When Cu2Au3Zn2 [No. 12] is calculated with r2SCAN meta-GGA, the Drude plasma energy ħΩ_p is 7.42 eV, the root-mean-square Fermi velocity is 10.8 ×10⁵ m/s, the ρ_0λ product is 10.0 ×10⁻¹⁶ Ω m², the min. plasma freq. is 6.49 eV, the highest plasma frequency ω_p in any direction is 7.87 eV and the resistivity × MFP along the best axis is 9.10 ×10⁻¹⁶ Ω m².
When Mg3AuZn [No. 74] is calculated with r2SCAN meta-GGA, the Drude plasma energy ħΩ_p is 4.79 eV, the root-mean-square Fermi velocity is 7.07 ×10⁵ m/s, the ρ_0λ product is 16.3 ×10⁻¹⁶ Ω m², the min. plasma freq. is 4.15 eV, the highest plasma frequency ω_p in any direction is 5.75 eV and the resistivity × MFP along the best axis is 11.8 ×10⁻¹⁶ Ω m².